Calculated properties

compound; symmetry; case; functional; remark; top optical phonon [cm⁻¹]
titanium disulfide (TiS2); #194; -1.5% uniaxial strain along [0001], other dimensions held; rVV10; without LO-TO splitting; 372
La2FeCoSi2; #115; -; DFT (PBE); without LO-TO splitting; 367
Nb5C2N3; #12; -; PET-OMat-S (machine-learned potential); without LO-TO splitting; 648
calcium chloride (CaCl2); #225; -; DFT (PBEsol); without LO-TO splitting; 194
In3GaS4; #121; -; DFT-LDA; without LO-TO splitting; 360
InAsAl2N4; P-42m; -; SevenNet-0 (machine-learned potential); without LO-TO splitting; 630
Ti4Ru5Ni; #123; -; MACE-MPA-0 (machine-learned potential); without LO-TO splitting; 334
Al8P5As3; #6; -; GFN1-xTB (tight binding); without LO-TO splitting; 402
IrPd2NiSi4; Pm; -; PET-OMat-S (machine-learned potential); without LO-TO splitting; 421
In2PAs; P-4m2; at 4 GPa; DFT-LDA; without LO-TO splitting; 331
HfZrGe2O8; #119; -1.5% biaxial strain in the (001) plane; DFT (PBEsol); without LO-TO splitting; 915
Ge2SiC; #187; at 1.5 GPa; rev-vdW-DF2; without LO-TO splitting; 493